{"compound": "gaseous Zn(OPh)", "system": "name: (phenoxo)zinc", "method": "ωB97M-V//ωB97X-D3(BJ)", "remark": "not checked against measurements", "adiabatic electron affinity [eV]": 2.29}